DFT results

crystal	symmetry	theory	computed band gap [eV]
orthorhombic Ag1 Ca3 Cl1 F3 H1	Imm2	r2SCAN	0.4